DFT results

We ran r2SCAN+rVV10 on the reaction O-WCl4* + N2H4 → O-WCl3(NHNH2)* + HCl (co-reactant's ligand exchange; following O-H* + WCl5 → O-WCl4* + HCl; the grafted W is bonded to one O and one OH of the surface) on hydroxylated α-cristobalite SiO2(101) with 4.9 single silanols per nm² (periodic surface cell, 1.63 nm²) (remark: the saddle may be that of another motion) and found that its ΔE_ZPE of the intrinsic activation barrier (adsorbed state → TS) is -0.14 eV and its ZPE contribution to the saddle-point energy relative to the separated reactants is -0.05 eV.
We ran r2SCAN on r2SCAN+rVV10 geometries on a surface O atom (bonded to Hf, and to W of the adsorbate; 0.1 Å above the adsorbate-free surface's top heavy atom) beside reacted WCl6 (split into Cl5W (on Hf and O) and Cl (on Hf)) on HfO2 (amorphous, 6.7 surface OH per nm²) (adsorbate coverage of 0.84 per nm²) (remark: one small patch, and a learned potential made the glass; other products may be lower) and found that its ground-state q_Bader(O) is -0.93 e.